DFT results

r2SCAN predicts that the (001) face of BaGa4O7 in No. 15 (remark: with the H2O and NH3 split) has an adsorption energy of H2O on a metal or metalloid ion less that of NH3 of -0.38 eV.

r²SCAN+rVV10 predicts that a neutral vacant selenium site (Va_Se) in AgGaSnSe4 in No. 82 (Se-rich) has a formation energy of 1.85 eV.

r²SCAN+rVV10 gives AuMo7Se16 in No. 1 a density of 6.96 g/cm³, an energy above competing phases of 132 meV/atom and a cohesive energy of 4.25 eV/atom.

r2SCAN predicts that CaAg5In in Pnma has a theoretical band gap of 0.00 eV.

HSE06 gives Cs2SnAs2Se9 in No. 4 a theoretical least direct gap of 1.56 eV.

r2SCAN gives Sc5ZrN4 in No. 12 a magnetic moment of 0.00 μB per atom.

r²SCAN+rVV10 gives La3SiBr3 in No. 214 a bulk modulus of 35 GPa.

r2SCAN predicts that the (100) surface of SrZrSe3 in Pnma has a surface energy of 0.44 J/m².

r2SCAN predicts that Zn3BeSe4 in No. 121 has a magnetic moment of 0.00 μB per atom.

r2SCAN gives Hf6NiSb2 in P-62m a theoretical band gap of 0.00 eV.

r2SCAN gives Ag3SF in No. 146 a formation energy of -0.53 eV per atom.

r2SCAN predicts that a neutral vacant copper site (Va_Cu) in enargite-type Cu3SbS4 has a change of the net moment by a vacancy of 0.00 μB.

HSE06 predicts that gallium antimonide-I (wavelength: 589) has a refractive index at 589 nm on HSE06's bands of 4.48 and a birefringence at 589 nm on HSE06's bands of 0.000.

r²SCAN+rVV10 gives NaGa3Ge in No. 107 a magnetic moment of 0.00 μB per atom.

r²SCAN+rVV10 predicts that Ag8Cd3Ge4TaTe12Se4 in No. 8 has a formation energy of -0.16 eV per atom.

r2SCAN predicts that the (001) face of Bi6FeNb3O18 in No. 1 (remark: may be polar) has a surface energy of 0.71 J/m².

r2SCAN gives Cu2MnTe2 in No. 164 a formation energy of -0.18 eV per atom.

r2SCAN predicts that the (010) surface of Fe6Ga2Al in C2/m has a surface energy of 1.66 J/m².

r²SCAN+rVV10 predicts that AgInTeS in No. 24 has a volume of 28.4 Å³ per atom.

r2SCAN predicts that Ag3SnAs7 in No. 11 has a volume of 23.4 Å³ per atom.

r2SCAN gives Tb2Co2Ni15 in No. 166 (remark: 4f moments left out) a largest atomic moment of 1.98 μB, a magnetisation of 0.56 T, a size of the spin polarisation at Fermi level of 71 % and a lead of parallel spins over the best other order of 22 meV per magnetic atom.

r2SCAN gives Heusler Ni2ZrAl a density of 6.95 g/cm³, an energy above competing phases of 31 meV/atom, a cohesive energy of 5.25 eV/atom and a states at Fermi level of 0.78 per eV per atom.

r²SCAN+rVV10 gives CeAuSb2 in No. 129 a density of 9.67 g/cm³, an energy above competing phases of 25 meV/atom, a cohesive energy of 4.23 eV/atom and a states at Fermi level of 0.77 per eV per atom.

r²SCAN+U predicts that SrCo2(AsO4)2 in P-1 has a magnetic moment of 0.00 μB per atom.